{"formula": "SiHCl3* on Si-terminated IrSi(011) (setting with b < a < c)", "xc": "optB88-vdW//rev-vdW-DF2", "remark": "the same calculation in rev-vdW-DF2 missed its lab check", "energy of adsorption (negative = exothermic) [eV]": -0.55, "reaction energy to form it from the gases HCl, SiH4 and H2 [eV]": -3.04}
{"formula": "SiMe3Cl adsorbed on bare monoclinic HfO2(001)", "case": "coverage 0.95 per nm², intact", "xc": "ωB97M-V//r²SCAN+rVV10", "remark": "not checked against measurements; the surface is metastable, as it has a lower form; at best metastable, as a reacted form is lower in r2SCAN+rVV10; a bond of the surface opens", "adsorption energy, defined as E(adsorbate/surface) − E(surface) − E(free adsorbate) [eV]": -1.38}
{"formula": "HCOOH on trimethylsilylated α-cristobalite SiO2(101) (2.4 OSiMe3 and 2.4 OH per nm²)", "case": "coverage 0.61 per nm², intact", "xc": "HSE06-D3//r²SCAN+rVV10", "remark": "not checked against measurements; distant slab atoms move, so it may depend on the cell's size; one of several forms of this termination; at best metastable, as a reacted form is lower in r2SCAN+rVV10", "adsorption energy, defined as E(adsorbate/surface) − E(surface) − E(free adsorbate) [eV]": -0.73}
{"formula": "CH4 adsorbed on fluorinated α-Al2O3(0001), with 15.3 bridging F per nm²", "case": "coverage 0.73 per nm², intact", "xc": "RPA@PBEsol//r²SCAN+rVV10", "remark": "not checked against measurements", "adsorption energy, defined as E(adsorbate/surface) − E(surface) − E(free adsorbate) [eV]": -0.07}
{"formula": "Br atom adsorbed on the Mo(321) surface", "xc": "RPBE//rev-vdW-DF2", "remark": "the same calculation in rev-vdW-DF2 missed its lab check", "energy of adsorption (negative = exothermic) [eV]": -3.80, "energy of formation from HBr(g) and H2(g) [eV]": -2.20}
{"formula": "SiH3(NMe2) adsorbed on a free monolayer of WSe2", "case": "coverage 0.66 per nm², intact", "xc": "ωB97M-V//r²SCAN+rVV10", "remark": "not checked against measurements", "adsorption energy, defined as E(adsorbate/surface) − E(surface) − E(free adsorbate) [eV]": -0.55}
{"formula": "SiMe3(OEt) adsorbed on bare β-Mo2N(001)", "case": "coverage 0.69 per nm², intact", "xc": "vdW-DF2", "remark": "the same calculation in r2SCAN+rVV10 missed its lab check; the surface is metastable, as it has a lower form", "adsorption energy, defined as E(adsorbate/surface) − E(surface) − E(free adsorbate) [eV]": -0.84}
{"formula": "SiMe3F adsorbed on bare CoSi2(111), ending in a Si-Co-Si trilayer", "case": "coverage 0.91 per nm², intact", "xc": "vdW-DF2", "remark": "not checked against measurements", "adsorption energy, defined as E(adsorbate/surface) − E(surface) − E(free adsorbate) [eV]": -0.34}
{"formula": "HfCl4 on a free-standing graphene monolayer", "case": "coverage 0.77 per nm², intact", "xc": "rev-vdW-DF2//r²SCAN+rVV10", "remark": "not checked against measurements", "adsorption energy, defined as E(adsorbate/surface) − E(surface) − E(free adsorbate) [eV]": -0.40}
{"formula": "BuOH adsorbed on Ru(0001), with a quarter layer of O in hcp hollows (2×2)", "case": "coverage 0.99 per nm², intact", "xc": "rev-vdW-DF2", "remark": "not checked against measurements", "adsorption energy, defined as E(adsorbate/surface) − E(surface) − E(free adsorbate) [eV]": -1.19}
{"formula": "N2H4/(2×1)-O/W(110) with half a monolayer of threefold-site O", "case": "coverage 0.88 per nm², intact", "xc": "rev-vdW-DF2", "remark": "not checked against measurements", "adsorption energy, defined as E(adsorbate/surface) − E(surface) − E(free adsorbate) [eV]": -1.54}
{"formula": "CH4 on the bare p(2×2)-reconstructed Ge(100) surface with buckled dimers", "case": "coverage 0.78 per nm², intact", "xc": "HSE06-D3//r²SCAN+rVV10", "remark": "the same calculation in r2SCAN+rVV10 missed its lab check", "adsorption energy, defined as E(adsorbate/surface) − E(surface) − E(free adsorbate) [eV]": -0.23}
{"formula": "Rh(acac)(CO)2 adsorbed on Rh(111) precovered with 6.4 CH3 per nm²", "case": "1.57 nm² cell, acac: acetylacetonate", "xc": "rev-vdW-DF2", "remark": "this method missed its lab check on clean surfaces", "energy of adsorption (negative = exothermic) [eV]": -2.52, "change in adsorption energy relative to the clean surface (positive = weaker binding) [eV]": 0.76}
{"formula": "HfCl4 adsorbed on fluorinated anatase TiO2(001), with 4.7 terminal F per nm²", "case": "coverage 0.78 per nm², intact", "xc": "HSE06-D3//r²SCAN+rVV10", "remark": "not checked against measurements; the real surface's reconstruction is left out", "adsorption energy, defined as E(adsorbate/surface) − E(surface) − E(free adsorbate) [eV]": -2.18}
{"formula": "HfCl4 adsorbed on Cl-terminated Si(111), with one Cl on each top Si atom", "case": "coverage 0.87 per nm², intact", "xc": "CCSD(T)-corrected RPA+rSE//r²SCAN+rVV10", "remark": "not checked against measurements", "adsorption energy, defined as E(adsorbate/surface) − E(surface) − E(free adsorbate) [eV]": -0.34}
{"formula": "NH3 adsorbed on bare β-Si3N4(10-10)", "case": "coverage 0.76 per nm², intact", "xc": "HSE06-D3//r²SCAN+rVV10", "remark": "not checked against measurements", "adsorption energy, defined as E(adsorbate/surface) − E(surface) − E(free adsorbate) [eV]": -2.21}
{"formula": "H2O adsorbate on the clean (0001) surface of rhenium", "case": "coverage 0.95 per nm², intact", "xc": "RPBE", "remark": "the same calculation in r2SCAN+rVV10 missed its lab check", "adsorption energy, defined as E(adsorbate/surface) − E(surface) − E(free adsorbate) [eV]": -0.21}
{"formula": "SiMe3Cl adsorbed on amorphous Si2N2O with 1.7 NH2, 3.4 OH and 3.4 NH per nm²", "case": "coverage 0.85 per nm², intact", "xc": "HSE06-D3//r²SCAN+rVV10", "remark": "not checked against measurements; one small patch, and a learned potential made the glass; the surface is metastable, as it has a lower form", "adsorption energy, defined as E(adsorbate/surface) − E(surface) − E(free adsorbate) [eV]": -0.68}
{"formula": "Cu(dmap)2 adsorbed on Al-terminated θ-CuAl2(001) precovered with 1.6 dmap per nm²", "case": "1.83 nm² cell, dmap: 1-dimethylamino-2-propoxide", "xc": "optB88-vdW//rev-vdW-DF2", "remark": "the same calculation in rev-vdW-DF2 missed its lab check on clean surfaces; the layer rearranges into a higher form than its reference, and a lower one may exist", "energy of adsorption (negative = exothermic) [eV]": -3.93, "change in adsorption energy relative to the clean surface (positive = weaker binding) [eV]": 0.91}
{"formula": "AlMe2Cl adsorbed on TiN(111), with a full layer of F in the places of the next N", "case": "coverage 1.08 per nm², intact", "xc": "vdW-DF2", "remark": "not checked against measurements; an idealized termination; counts from the monomer, though the vapour can be largely dimers", "adsorption energy, defined as E(adsorbate/surface) − E(surface) − E(free adsorbate) [eV]": -0.49}
{"formula": "acetic acid adsorbed on a free monolayer of MoS2", "case": "coverage 0.72 per nm², intact", "xc": "ωB97M-V//r²SCAN+rVV10", "remark": "not checked against measurements", "adsorption energy, defined as E(adsorbate/surface) − E(surface) − E(free adsorbate) [eV]": -0.35}
{"formula": "H2S adsorbate on the clean (110) surface of tantalum", "case": "coverage 0.81 per nm², intact", "xc": "RPBE", "remark": "the same calculation in r2SCAN+rVV10 missed its lab check; at best metastable, as a reacted form is lower in r2SCAN+rVV10", "adsorption energy, defined as E(adsorbate/surface) − E(surface) − E(free adsorbate) [eV]": -0.67}
{"formula": "CO on the Si-terminated (111) surface of C54-phase TiSi2", "xc": "r²SCAN+rVV10//rev-vdW-DF2", "remark": "the same calculation in rev-vdW-DF2 missed its lab check", "energy of adsorption (negative = exothermic) [eV]": -1.37, "reaction energy to form it from the gases CH4, H2O and H2 [eV]": 1.70}
{"formula": "SiH(NMe2)3 adsorbed on a free monolayer of h-BN", "case": "coverage 0.74 per nm², intact", "xc": "HSE06-D3//r²SCAN+rVV10", "remark": "not checked against measurements", "adsorption energy, defined as E(adsorbate/surface) − E(surface) − E(free adsorbate) [eV]": -0.58}
{"formula": "HfCp(NMe2)3 adsorbed on bare rutile SnO2(110)", "case": "coverage 0.78 per nm², intact", "xc": "rev-vdW-DF2//r²SCAN+rVV10", "remark": "not checked against measurements; partly dissociated, with a bond stretched by over 18%; electrons probably enter the slab's conduction band, so it's sensitive to the cell and method; a lower structure may have been missed; depends on the slab's thickness; at best metastable, as a reacted form is lower in r2SCAN+rVV10", "adsorption energy, defined as E(adsorbate/surface) − E(surface) − E(free adsorbate) [eV]": -2.87}
{"formula": "H2 adsorbed on Si-terminated tetragonal MoSi2(112) precovered with 16.9 F per nm²", "case": "1.24 nm² cell", "xc": "optB88-vdW//rev-vdW-DF2", "remark": "the same calculation in rev-vdW-DF2 missed its lab check on clean surfaces; the surface itself rearranges; may include a further rebuilding of the surface", "energy of adsorption (negative = exothermic) [eV]": -0.12, "change in adsorption energy relative to the clean surface (positive = weaker binding) [eV]": -0.04}
{"formula": "MoO2Cl2 on (1×1)-H/Co(0001), H at fcc sites", "case": "coverage 1.19 per nm², intact", "xc": "rev-vdW-DF2", "remark": "not checked against measurements", "adsorption energy, defined as E(adsorbate/surface) − E(surface) − E(free adsorbate) [eV]": -0.38}
{"formula": "Al(C2H5)3 adsorbed on Al/Sc-terminated Al3Sc(111) precovered with 6.9 Cl per nm²", "case": "1.16 nm² cell", "xc": "rev-vdW-DF2", "remark": "this method missed its lab check on clean surfaces", "energy of adsorption (negative = exothermic) [eV]": -0.77}
{"formula": "ZrCl4 adsorbed on Si-terminated ZrSi2(021) (axes c < a < b)", "xc": "optB88-vdW//rev-vdW-DF2", "remark": "the same calculation in rev-vdW-DF2 missed its lab check", "energy of adsorption (negative = exothermic) [eV]": -1.61, "formation energy (reference species: Zr(s), HCl(g), H2(g)) [eV]": -7.40}
{"formula": "NH3(ads) on Cu(111)", "xc": "optB88-vdW//rev-vdW-DF2", "remark": "the same calculation in rev-vdW-DF2 missed its lab check", "energy of adsorption (negative = exothermic) [eV]": -0.68}
{"formula": "adsorbed Al(N(CH3)2)Cl2 on the Al-terminated (110) facet of Al3Ta", "xc": "optB88-vdW//rev-vdW-DF2", "remark": "the same calculation in rev-vdW-DF2 missed its lab check", "energy of adsorption (negative = exothermic) [eV]": -2.74, "formation energy E_f with respect to solid aluminum and gaseous CH4, NH3, HCl and H2 [eV]": -3.58}
{"formula": "CH3Br/ε-TaN(10-11) (N-terminated surface)", "xc": "r²SCAN+rVV10//rev-vdW-DF2", "remark": "the same calculation in rev-vdW-DF2 missed its lab check", "energy of adsorption (negative = exothermic) [eV]": -1.40, "reaction energy to form it from the gases CH4, HBr and H2 [eV]": -0.55}